Computed values

At the LAK on r²SCAN geometries level, a Ga atom (bonded to 4 O; 2.77 Å from the defect) at interstitial H (charge +1; as a hydroxyl; nearest metals Ga at 2.5 Å, Ga at 2.7 Å, In at 2.7 Å, In at 2.7 Å and Ga at 2.8 Å) in a-In-Ga-O (cation ratio In:Ga = 1:1) (remark: such values missed their lab check; a learned potential made the glass) shows a ⁷¹Ga quadrupolar coupling constant C_Q of -11.2 MHz. At the transition-state theory on r²SCAN+rVV10 level, the reaction Si-C + H2O → Si-OH + H-C of one molecule with one Si-C bond in hydrogenated amorphous silicon carbide (SiC:H) with 42% H (modelled as Si40C44H60) (at one 1.91 Å bond picked for a low product, with the attacked Si bonded to 1 H and 3 C, and the leaving C to 1 H and 3 Si at angles of 101°, 103° and 131° to the bond) (remark: not checked against measurements; the glass is a bond-switching model; no tunnelling or back reaction) shows a log10 of the frequency factor in s⁻¹ at 25 °C, zero-point term included of 13.1, a log₁₀ k (k in s⁻¹, from the reactant complex, 400 °C) of 1.9, a log10(r/s⁻¹) for the per-bond rate r at 400 °C and an equilibrium gas pressure of 1 bar of -4.1, a log10 of the frequency factor in s⁻¹ at 400 °C, zero-point term included of 12.6, a log₁₀ k (k in s⁻¹, from the reactant complex, 900 °C) of 6.3 and a log10(r/s⁻¹) for the per-bond rate r at 900 °C and an equilibrium gas pressure of 1 bar of 0.0. According to optB88-vdW//rev-vdW-DF2, the reaction Mo(N(CH3)2)4* + H* → Mo(N(CH3)2)3* + HN(CH3)2* on Mo(111) (remark: this method puts whole depositions too far uphill) has a ΔE_rxn (species adsorbed separately) of -2.48 eV. At the r²SCAN + SOC + Boltzmann transport with a constant relaxation time level, hexagonal Laves phase Cr2Ta (structure optimized with r2SCAN) (remark: the same calculation in r2SCAN missed its lab check on Hall coefficients for a constant mean free path; the mean Hall coefficient's sign depends on the scattering that is assumed) shows an ordinary Hall effect (OHE) coefficient in a weak a-axis magnetic field at 295 K (negative for electrons) of 0.211 ×10⁻¹⁰ m³/C, a low-field ordinary RH (295 K, H ∥ c) of 5.10 ×10⁻¹⁰ m³/C and an orientationally averaged weak-field ordinary Hall coefficient at 295 K of 1.84 ×10⁻¹⁰ m³/C.